Calculated properties

[GGA-PBEsol] fluorite-type CoSi2(111) slab, 18.4 Å slab: electronic density of states near the Fermi level (within about 0.2 eV) = 0.477 states/eV per atom